Formula  Space group  System  Method  Result
NiBi$_2$  P-3m1  -  r²SCAN  mean atomic volume 25.3 Å³/atom
10 µm, 7×10¹⁵ cm⁻³ doped 3C-SiC drift region  -  -  PBE electron-phonon scattering with PBE bands corrected to HSE06, in an energy-diffusion equation  electron drift velocity at breakdown 1.41 10⁷ cm/s
ThSiO4  I41/amd  -  r²SCAN  total magnetic moment per atom 0.00 μ_B/atom
(010)-oriented CsRhPbSn$_3$ surface  Fmm2  -  PBE  E$_{surf}$ 0.20 J m⁻²
NaHf3P4  R-3m  (0001) surface, another cut  r²SCAN  E$_{surf}$ 0.92 J m⁻²
LiAlSnSe4  I-4  -  r²SCAN+rVV10  total magnetic moment per atom 0.00 μ_B/atom
CaBe$_2$N$_2$  I4/mcm  -  r²SCAN+rVV10  total magnetic moment per atom 0.00 μ_B/atom
NaLi2Au2  P4/mbm  -  r²SCAN  ΔE$_f$ -0.43 eV/atom
NbS$_2$I$_2$  P-1  -  r²SCAN+rVV10  mean atomic volume 28.8 Å³/atom
BiICl$_2$  C2/m  -  vdW-DF3-opt2  theoretical density 4.86 g cm⁻³
Sr$_2$TmTaO$_6$  P2$_1$/c  -  r²SCAN  ΔE$_f$ -3.52 eV/atom
CsYSe$_2$  P6$_3$/mmc  -  the study of doping limits (r²SCAN, against HSE06's band edges)  p-type doping limit above the VBM -0.37 eV; n-type pinning energy below the CBM -0.78 eV